RPBE gives diffusion of the pair of substitutional S and a vacancy on Al sites along the coincidence interface of Al3Sc(111) with O-terminated α-quartz SiO2(0001) (matched at 3:4 surface cells, rotated by 30°, SiO2 strained by 1.7% and 1.7%) (remark: the same calculation in r2SCAN missed its lab check; an idealized interface; a lower structure may exist) an energy change on moving the defect from bulk Al3Sc to the boundary (negative if energetically favourable) of -3.87 eV.
DFT (PBEsol) gives diffusion of the interstitial H along the Σ5 (310)[001] symmetric tilt grain boundary in L12 Al3Sc (remark: not checked against measurements) an energy change on moving the defect from bulk Al3Sc to the boundary (negative if energetically favourable) of -0.71 eV.